Simulation summary

* a-InGaZnO$_4$ (low density, 5.53 g/cc), O atom (bonded to 2 In, 1 Ga and 1 Zn; 3.77 Å from the defect) at interstitial H (charge +1; as a hydroxyl; nearest metals Zn at 2.5 Å, Zn at 2.5 Å, In at 2.8 Å, Zn at 3.4 Å and In at 3.5 Å): HSE06 on r²SCAN geometries (remark: such values missed their lab check; a learned potential made the glass) quadrupole coupling C_Q of ¹⁷O 3.36 MHz
* a-SiO$_2$ (1.4 free OH nm⁻²), etch step (*O)3Si(OH) + HCl(g) → (*O)2SiCl(OH) + *OH (HCl breaking the Si-O back bond), at the Si that starts bonded to O at 1.62, O at 1.64, O at 1.64 and O at 1.66 Å, whose 1.66 Å bond breaks, 1.45 nm² cell: transition-state theory on rev-vdW-DF2//r²SCAN+rVV10 (remark: r2SCAN+rVV10 missed its lab check on barriers; one patch of a glass that a learned potential made; one site of one small amorphous model; other bonds change too; the surface is metastable, as it has a lower form) log10 of the rate of crossing the barrier in s⁻¹ (from the gas at 1 Torr, per free site, 25 °C) -11.1, log10 of the rate of crossing the barrier in s⁻¹ (from the gas at 1 Torr, per free site, 250 °C) -5.5, log10 of the rate of crossing the barrier in s⁻¹ (from the gas at 1 Torr, per free site, 600 °C) -2.5, log10 of the rate constant of crossing the barrier in s⁻¹ (from the adsorbed state, 25 °C) -8.3, log10 of the rate constant of crossing the barrier in s⁻¹ (from the adsorbed state, 250 °C) 0.4, log10 of the rate constant of crossing the barrier in s⁻¹ (from the adsorbed state, 600 °C) 5.0